Calculated properties

With rMS-RPBEl, we obtain for Cl(Se) in orthorhombic W3MoS6Se2 in Imm2, #44 (on 1 of 4 sublattice sites) (remark: doubtful: it includes the strain energy of another functional's geometry) a substitution energy E_sub of 1.50 eV.
Calculations on Sc(Zr) in orthorhombic ZrMoSi4C6 in Pmm2, #25 (on 1 of 4 sublattice sites) with OFR2 (remark: doubtful: it includes the strain energy of another functional's geometry) yield a substitution energy E_sub of -0.12 eV.
Calculations on V(C)[0] in hexagonal cobalt carbodiimide in P6_3/mmc, #194 (32-atom cell, μ_i = μ_i(pure element)) with r²SCAN yield a formation enthalpy of 1.20 eV.
With GGA-PBEsol, we obtain for tetragonal GdCu2Ge2 in I4/mmm, #139 a ΔH_f of -0.57 eV atom⁻¹.
With r²SCAN, we obtain for hexagonal Ta6FeAlGa in P-6, #174 (remark: doubtful: the cell and its end members may not have kept one structure) an energy of mixing ΔE_mix (reference states: Ta6FeAl2 and Ta6FeGa2, both in space group P-62m) of 0.362 meV atom⁻¹.
With HSE, we obtain for monoclinic BaCuCrS3 in P2_1/m, #11 (remark: doubtful) a m_e* of 0.52 m_e.
With GGA-PBEsol, we obtain for the (010) surface of In4GaPSb4 in Cm (6.7 Å film) an EA of 4.53 eV.
With r2SCAN+SOC, we obtain for Cd(Ga) in tetragonal CaRh2GaGe in I4mm, #107 (on 1 of 5 sublattice sites) (remark: doubtful: it includes the strain energy of another functional's geometry) a substitution energy E_sub of 1.59 eV.
Calculations on the (0001) face of hexagonal MoRu2 in P6_3/mmc, #194 (6.5 Å thick layer) with HSEsol yield a N(E) within ~0.2 eV of E_F of 0.886 states/eV per atom.
With GAM, we obtain for the (110) face of B2 RhGa (8.5 Å thick layer) (remark: doubtful: it includes the strain energy of another functional's geometry) a γ_surf of 1.52 J m⁻².
With r2SCAN+SOC, we obtain for the (001) surface of MgRh4Se8 in F-43m (15.6 Å film) (remark: doubtful: it includes the strain energy of another functional's geometry) a γ_surf of 0.41 J m⁻².
With PET-OMat-S (machine-learned potential), we obtain for Li(i)[0] in orthorhombic Sr2BeP2 in Cmc2_1, #36 (30-atom cell, μ_i = μ_i(pure element)) a formation enthalpy of 0.08 eV.
Calculations on a sheet of monoclinic ruthenium diselenide in C2/m, #12 (2L) with HSE06+D3 yield a computed lowest direct bandgap of 1.298 eV.
Calculations on the (001) surface of ZrInSn in Cmcm (8.3 Å film) with GGA-PBEsol yield a γ_surf of 1.30 J m⁻².
With HISS, we obtain for the (100) face of monoclinic YAgS2 in C2, #5 (10.0 Å thick layer) a computed lowest direct bandgap of 3.228 eV.
Calculations on Cr(Ru) in hexagonal Ba3ZrRu2O9 in P6_3/mmc, #194 (on 1 of 4 sublattice sites) with r²SCAN yield an a-axis lattice constant of 5.800 Å, a lattice constant c of 14.27 Å, an avg. dopant–NN distance (6 neighbors) of 1.976 Å and a relative change in volume per atom of -0.123 %.
With optB88-vdW, we obtain for Al(Zn)[0] in tetragonal Ba4ZnAl in P4/mmm, #123 (24-atom cell, μ_i = μ_i(pure element)) (remark: doubtful: it includes the strain energy of another functional's geometry) a formation enthalpy of 0.05 eV.
With GGA-PBEsol, we obtain for the (001) face of monoclinic Ca2FeN2 in C2/m, #12 (16.9 Å thick layer) (remark: not the ground state) a γ_surf of 1.19 J m⁻².
With vdW-DF-cx, we obtain for Sb(Bi) (next to 6 Te) in trigonal GeBi4STe6 in P-3m1, #164 (on 1 of 12 sublattice sites) (remark: doubtful: it includes the strain energy of another functional's geometry) a substitution energy E_sub of 0.24 eV.
Calculations on Ti(Mo)[0] (site 3 of 3) in orthorhombic TiMo3Se8 in Pmm2, #25 (48-site supercell) with r2SCAN+rVV10 yield a mean radial displacement of the defect's first coordination shell (positive outward) of 0.011 Å and a maximum host-atom displacement of 0.080 Å.
Calculations on a (110) film of B4CO4 (thickness t ≈ 12 Å (ordered-cell indices), S substitution at the outermost O sites) with GGA-PBEsol yield an E_vac − E_VBM of 6.10 eV.
Calculations on the (001) surface of BaCu2Se2 in Pnma (21.3 Å film) with AM05 yield an E_vac − E_VBM of 2.55 eV.
Calculations on tetragonal Sc2Ag2CrW3O16 in P-4m2, #115 with GGA-PBEsol yield a ΔH_f of -2.08 eV atom⁻¹.
With HSE, we obtain for monoclinic K2Cd2F2Br3Cl in Pm, #6 an atomic volume of 29.3 Å^3/atom.